DFT results

Formula, Symmetry, Theory, Magnetic moment [μ_B/atom]
Y2In3UTe6, C2/m, r2SCAN+rVV10, 0.0
ZrFeIrGa, F4̄3m, r²SCAN, 0.0
NpH₂F₄, P2/m, r2SCAN+rVV10, 0.4
Sc4V2O9, P-3c1, r2SCAN+U, 0.0
Na2SrNpBr8, P2/m, r2SCAN+rVV10, 0.2
Co₃RhAl₄, P4/mmm, r²SCAN, 0.0
TaNi₄Rh, F4̄3m, r²SCAN, 0.3
CaAlTeO₆, P3̄1c, r²SCAN, 0.1